First-principles data

1. wurtzite AlN with Ca on 25% of the cation sites and Zr on 25% of the cation sites, stress-free, one quasi-random Al24Ca12Zr12N48 cell: r²SCAN+rVV10 Bader charge of Al (average) 2.48 e, Bader charge of Ca (average) 1.44 e, Bader charge of Zr (average) 2.25 e, Bader charge of N (average) -2.16 e
2. amorphous InGaZnO4, O atom (neighbours Ga at 1.87 Å (which has 4 O), Ga at 1.93 Å (5 O), In at 2.09 Å (5 O); 2.91 Å from the defect) at an O vacancy holding one H (charge +1; as H on metal; the missing O was bonded to 2 In and 1 Ga; nearest metals Ga at 1.8 Å, In at 2.2 Å, In at 3.0 Å, Ga at 3.7 Å and Ga at 3.7 Å): r2SCAN (remark: such values missed their lab check; a learned potential made the glass) ¹⁷O quadrupolar coupling constant C_Q 4.44 MHz, η (EFG) 0.21
3. the gas-phase ion-pair formation e⁻ + MoO2(OMe)2 → MoO(OMe)2⁺ + O⁻ + e⁻: B2GP-PLYP-D3(BJ)//ωB97X-D3(BJ) (remark: not checked against measurements) thermochemical onset at 0 K 12.44 eV
4. gas-phase ion-pair formation e⁻ + iPr-amd → (CH3)2CHNCNCH(CH3)2⁺ + CH3⁻ + e⁻, parent molecule: the neutral radical of the N,N'-diisopropylacetamidinato ligand: B2GP-PLYP-D3(BJ)//ωB97X-D3(BJ) (remark: not checked against measurements) thermochemical onset at 0 K 9.24 eV
5. cubic AlScNi2 [Fm-3m], monocrystalline, zero surface specularity, mean over crystallographic orientations: RPBE + a Boltzmann size-effect model (remark: not checked against measurements; its bulk resistivity comes from a calculation that missed its lab check) thin-film resistivity at 295 K and 5 nm thickness 24.6 μΩ·cm, thin-film resistivity at 295 K and 10 nm thickness 19.1 μΩ·cm, thin-film resistivity at 295 K and 20 nm thickness 16.4 μΩ·cm, thin-film resistivity at 295 K and 50 nm thickness 14.9 μΩ·cm
6. ε-dititanium nitride: PBEsol + Boltzmann transport (remark: the same calculation in r2SCAN missed its lab check) ρa(295 K), phonon-limited 31.0 μΩ·cm, electron-phonon resistivity at 295 K along [001] 11.8 μΩ·cm, ρph,avg at 295 K (average over directions) 20.1 μΩ·cm
7. transformation of HF plus Ge(OH)3(NH2) into NH3 plus GeF(OH)3 under aqueous conditions, undissociated solutes at 1 mol L⁻¹ in pure water, no explicit solvent molecules: LC-ωPBE-D3(BJ)/SMD//B3LYP-D4 (remark: checked against only a few measurements; the continuum hydrates HF too weakly) ΔG of reaction (25 °C) -41.8 kJ/mol
8. amorphous Si3N4 with 4.3×10¹⁴ cm⁻² NH2 and 4.3×10¹⁴ cm⁻² NH, trimethylamine adsorbed, in-plane cell area 1.16 nm²: HSE06-D3(BJ)//r²SCAN+rVV10 (remark: not checked against measurements; one patch of a glass that a learned potential made; the slab has a lower form) molecular adsorption energy (negative if bound) -0.62 eV
9. one Au atom on free-standing graphene with a divacancy whose 4 rim atoms are replaced by N and O in turn: RPBE on r²SCAN+rVV10 geometries (remark: the same calculation in r2SCAN+rVV10 missed its lab check) binding energy at the most stable site, relative to the free atom (positive = bound) 0.21 eV, transition-state energy for penetration relative to the free atom 1.31 eV, energy relative to an adatom on the pristine sheet at its deepest site -0.42 eV, relative energy of the pass-through transition state (zero: adatom on pristine sheet) 1.10 eV
10. gas-phase reaction Mo(EtCp)2H2 → Mo(EtCp)2 + H2: r²SCAN-D4//PBE0-D3(BJ) (remark: not checked against measurements) reaction enthalpy at 298 K 113.2 kJ/mol
11. polar orthorhombic (Pca21) Hf0.5Zr0.5O2 with Y on 6.25% of the cation sites and compensating vacancies on 1.56% of the O sites, clamped to the polar phase's (111) plane at -3% biaxial strain, in its own lowest orientation, one quasi-random Hf15Zr15Y2O63 cell: r²SCAN+rVV10 effective coordination number around O 3.4, average length of bonds to O 2.119 angstrom
12. cyclo[CH2CH2CH2CH2CH2CH2CHCH](ads) on Ru(0001): detailed balance with unit sticking on optB88-vdW//rev-vdW-DF2 (remark: the same calculation in rev-vdW-DF2 missed its lab check on binding energies) log10 of the desorption rate constant in s⁻¹ at 200 °C -0.9, log10 of the desorption rate constant in s⁻¹ at 300 °C 2.4, log10 of the desorption rate constant in s⁻¹ at 400 °C 4.7
13. gallium nitride (GaN), osmium atom occupying a gallium lattice site (Os(Ga)), spin magnetic moments of 2 and 1 μB in charge states +3 and +2, respectively: HISS + one-dimensional multiphonon theory with HSE06 coupling (remark: the repulsion is overstated; such values missed their lab check badly, and real capture can be far faster) direct NMP hole capture cross section, 300 K, charge state +2 1.6e-20 cm²
14. a single N adatom on bare AlN(10-10): r²SCAN+rVV10 (remark: not checked against measurements) Ead, free-atom reference (negative for exothermic adsorption) -2.540 eV
15. baddeleyite-type hafnium oxide, complex of interstitial hydrogen and interstitial nitrogen (H(i)–N(i)), spin state with total moment 0 μB for defect charge +2 and 1 μB for defect charge +1, metastable form of the defect at charge +2: r2SCAN (remark: a lower electronic state was found; one charge is never the lowest (negative U); one vibration describes it poorly; from an extrapolated curve; such barriers missed their lab check, and real ones can be far lower) classical activation energy for electron capture at charge +2, from the CC diagram 0.04 eV
16. clean Si(001)-2×1, reaction SiH2Cl2(g) → SiHCl2* + H* (dissociative adsorption) at facing atoms of two dimer rows (bare Si and bare Si), 2.36 nm² cell: rev-vdW-DF2//r²SCAN+rVV10 (remark: not checked against measurements; a state with two lone dangling bonds may have a lower, spin-polarized form) E_rxn (product vs. separated reactants) -1.78 eV
17. amorphous indium gallium oxide with an atomic In:Ga ratio of 1:1, O vacancy holding one H (charge 0; as H on metal; the missing O was bonded to 3 In; nearest metals In at 1.9 Å, In at 2.1 Å, Ga at 3.2 Å, In at 3.3 Å and In at 3.5 Å): r2SCAN (remark: not checked against measurements; a learned potential made the glass; it may ionize in a larger cell; this form is never the stable one in HSE06) root-mean-square width of the entire electron spin resonance spectrum arising from indium, gallium and hydrogen hyperfine interactions 784.6 mT, standard deviation of the full EPR spectrum due to In, Ga and H hyperfine splittings excluding the largest-contributing nucleus 23.0 mT, normalized participation ratio of the spin density (~180-atom cell) 0.025
18. methylated a-SiO2 (SiOCH model) with 2.8 Si-CH3 and 1.4 OH per nm², reaction AsH3 → AsH2* + H* (with the H going to the surface's O, opening one of the surface's Si-O bonds), cell footprint 1.45 nm², gas pressure set to 10 Pa: transition-state theory on HSE06-D3(BJ)//r²SCAN+rVV10 (remark: r2SCAN+rVV10 missed its lab check on sticking probabilities; a lower path may exist; one patch of a glass that a learned potential made; the slab may have a lower form; with estimated vibrations) log10 of the rate constant from the adsorbed state in s⁻¹ at 250 °C -14.0
19. (Al + Ta)-doped rutile TiO2 (8-f.u. cell, Ti sites substituted with 1 Al and 1 Ta), (101) epilayer commensurately strained on RuO2, most stable atomic arrangement identified, sp. gr. P1, crystallographic axes of ideal rutile: PBEsol on r²SCAN+rVV10 geometries (remark: not checked against measurements; for one orientation of the dopants) site-averaged aa component of the Ta Born effective charge tensor 7.30 e, bb component of the Born effective charge tensor averaged over Ta sites 7.06 e, mean Z*cc(Ta) 8.59 e, site-averaged aa component of the O Born effective charge tensor -3.01 e, bb component of the Born effective charge tensor averaged over O sites -2.89 e, mean Z*cc(O) -3.40 e
20. the reaction SiHCH2CHCH2* → CH2CHCH2* + SiH* on Si-terminated MnP-type RhSi(011) (axes b < a < c): harmonic transition-state theory on r²SCAN+rVV10//rev-vdW-DF2 (remark: the same calculation in rev-vdW-DF2 missed its lab check on barriers) log10 of the forward rate coefficient in s⁻¹ at 200 °C 9.0, log10 of the forward rate coefficient in s⁻¹ at 300 °C 10.0, log10 of the forward rate coefficient in s⁻¹ at 400 °C 10.7, log10 of the reverse rate constant in s⁻¹ at 300 °C, per site at unit coverages 11.3
21. isolated C⁰–Mo⁰ atom pair, putative electronic ground state: scalar-relativistic r²SCAN E_HOMO at R = 0.125 Å -5.06 eV, E_HOMO at R = 0.15 Å -5.09 eV, E_HOMO at R = 0.2 Å -5.14 eV, E_HOMO at R = 0.25 Å -4.53 eV, E_HOMO at R = 0.3 Å -3.48 eV, E_HOMO at R = 0.35 Å -3.15 eV
22. conversion of adsorbed IrF6 and adsorbed silicon into adsorbed IrF5 and adsorbed SiF on Ir(211): optB88-vdW//rev-vdW-DF2 (remark: this method puts whole depositions too far uphill) reaction energy at infinite separation of the adsorbed species -2.75 eV
23. the gas-phase reaction AsEt3 → AsEt2 + Et: a collision-limit estimate on PBE0-D3(BJ) (remark: not checked against measurements) log10 k∞ (s⁻¹), upper bound, 200 °C -7.6, log10 k∞ (s⁻¹), upper bound, 300 °C -2.8, log10 k∞ (s⁻¹), upper bound, 400 °C 0.6
24. aqueous-phase ligand exchange equilibrium [Au(H2O)4]³⁺ + C2H7NO ⇄ [Au(C2H8NO)(OH)(H2O)2]³⁺ + H2O, ligand, in any protonation state: ethanolamine: ωB97M-V/C-PCM//B3LYP-D4 with no outer waters (remark: the same calculation in ωB97M-V/SMD missed its lab check; a structure keeps a stray imaginary mode) log10 of the association constant at 25 °C 36.8
25. substitutional N at the O site in a-InGaZnO with In:Ga:Zn = 2:1:3, site: O, original coordination: 4 In (2.19, 2.22, 2.23, 2.25 Å): HSE06 (remark: a learned potential made the glass; not checked against measurements, and a related check on crystals missed; a single hole may be bound too weakly; one site in one model; includes a lasting rearrangement of the glass) trap depth Ec − Et (+1/0) 0.75 eV, trap depth Ec − Et (0/−1) 0.75 eV, trap level Et − Ev (+1/0) 1.65 eV, trap level Et − Ev (0/−1) 1.65 eV
26. orthorhombic SnIrY [Pnma], crystal structure from r2SCAN, cell edges b, a, c in order of increasing length: LAK + Boltzmann transport with a constant relaxation time (remark: the same calculation in r2SCAN missed its lab check on Hall coefficients for a constant mean free path; a component's sign depends on the scattering that is assumed; so anisotropic that a polycrystal's value can lie far from the mean) ordinary RH at 295 K (H ∥ a, low-field limit, negative if electron-like) 7.92 ×10⁻¹⁰ m³/C, low-field Hall coefficient R0 for H ∥ b at T = 295 K 2.91 ×10⁻¹⁰ m³/C, low-field ordinary Hall coeff. (295 K, B ∥ c, n-type negative) 2.69 ×10⁻¹⁰ m³/C, 295 K ordinary Hall coeff. (low field, avg. over directions, − for electrons, + for holes) 4.51 ×10⁻¹⁰ m³/C
27. Si2N2O in non-crystalline form, reaction Si-N + H2 → Si-H + H-N of one molecule with one Si-N bond, at one 1.69 Å bond picked as typical, with the attacked Si bonded to 1 O and 3 N, and the leaving N to 3 Si at angles of 90° and 156° to the bond, in the product: r²SCAN+rVV10 (remark: a learned potential made the glass; the attacked bond doesn't fully break) Si–N distance for the scissile bond (attacked to departing atom) 1.83 angstrom, separation between the Si under attack and the incoming molecule's attacking H 1.51 angstrom, r(attacking H···transferred H) 3.20 angstrom, leaving N–transferred H separation 1.02 angstrom
28. tetragonal zirconium trialuminide (Al3Zr) [I4/mmm], zirconium-on-aluminum antisite defect (Zr(Al)), Al 4d site, D0_23 structure: PBEsol + defect scattering theory (remark: not checked against measurements) isotropic average of the dilute-limit defect resistivity per at.% 45.1 μΩ cm per at.%
29. reaction AlH2(iPr-amd)* → AlH(iPr-amd)* + H* on Cu(111), iPr-amd: N,N'-diisopropylacetamidinate: rev-vdW-DF2 r(Al···H) of the scissile bond in the transition structure 1.97 angstrom, rigid-slab imaginary frequency at the first-order saddle point, given as a positive number 149 cm⁻¹, net atomic Bader charges summed over the adsorbate in the transition state 0.43 e, ΔZPE‡ (forward) -0.05 eV
30. cubic titanium carbide (TiC) [Fm-3m], copper atom occupying a carbon lattice site (Cu(C)): optB86b-vdW on r²SCAN geometries (remark: not checked against measurements) dissolution energy of Cu with bulk Cu and diamond as reference states 3.27 eV
31. amorphous HfF4 (a-HfF4), reaction Hf* + 4 F* + 3 HBr(g) → Hf vacancy + HfFBr3(g) + 3 HF(g) at a top Hf atom (originally bonded to 6 F), 1.39 nm² slab cell: rev-vdW-DF2//r²SCAN+rVV10 (remark: r2SCAN+rVV10 missed its lab check on which materials etch; one site of one small amorphous model) overall reaction energy per atom removed 2.89 eV
32. Si vacancy near the interface of SiO2 on 4H-SiC(11-20), 5.3 Å into the 4H-SiC from interface 2, at a site bonded to 4 C, Fermi level at the VBM of 4H-SiC, against Si: HISS (remark: one site in one model; the defect moves or rebonds away from this site; not checked against measurements) ΔHf (q = +2) 4.26 eV, ΔHf (q = +1) 5.68 eV, ΔHf (q = 0) 7.97 eV